Ni2CeP2 (I4/mmm, No. 139); TM; heat of formation -1.07 eV/atom